| Compound | Space group | Case | Theory | Result | measured |
|---|---|---|---|---|---|
| monoclinic CsNbMoO6 | Cc | - | DD-r2SCANH with spin-orbit coupling | theoretical band gap 4.83 eV | - |
| tetragonal Cs2H(SH) | I4/m | - | DFT-HSE06 | theoretical least direct gap 4.03 eV | - |
| Li7Ge2 | Cmmm | - | DFT-r2SCAN | volume 15.0 Å³/atom | - |
| hexagonal NaBF4 | P6_222 | - | r2SCAN, of the electrons alone, at long wavelengths | birefringence 0.014; refractive index 1.281 | NaBF4 (ferruccite): refractive index 1.3012 (at 589 nm, orthorhombic) |
| tetragonal Ra2SrCl6 | I4/mmm | - | r2SCAN+rVV10 | magnetic moment 0.00 μB/atom | - |
| CaAlSiH | P3m1 | temperature: 300, bands: hse06, carriers: holes, doping: 19 | strained cells' stresses (r2SCAN) | longitudinal modulus, as AMSET was given it 115 GPa | - |
| Cu3NbSe3S | R3m | - | DFT-r2SCAN | formation energy -0.64 eV/atom | - |
| V-phase Sc2AlSi2 | - | - | r2SCAN+rVV10 | frequency of ⁴⁵Sc's highest NQR line 2.05 MHz | - |
| rhombohedral GaBr3Cl6 | R-3 | - | r2SCAN+rVV10 | density 3.27 g/cm³; energy above competing phases 46 meV/atom | - |
| orthorhombic Tl4ZnCl6 | Pmn2_1 | - | r2SCAN+rVV10 | change of the mean refractive index with pressure 61.93 10⁻³ per GPa; largest stress-optic coefficient 26.4 per TPa; largest acousto-optic figure of merit for longitudinal sound 150.6 10⁻¹⁵ s³/kg; largest Brillouin figure n⁷p²/ρv 821.2 10⁻⁹ m² s/kg | - |
| inverse perovskite Dy3InN | - | - | a learned potential, quasi-harmonic to first order, on a structure that the potential relaxed and DFT didn't | mean linear thermal expansion at 300 K by a learned potential 8.3 10⁻⁶/K; mean linear thermal expansion from 300 to 1000 K by a learned potential 8.9 10⁻⁶/K; mean Grüneisen parameter at 300 K by a learned potential 1.35; thermal pressure coefficient at 300 K by a learned potential 2.39 MPa/K; thermal expansion along a at 300 K by a learned potential 8.3 10⁻⁶/K; thermal expansion along b at 300 K by a learned potential 8.3 10⁻⁶/K | - |
| hexagonal UO3 | P6_3/mmc | - | r2SCAN+D4 | magnetic moment 0.00 μB/atom | - |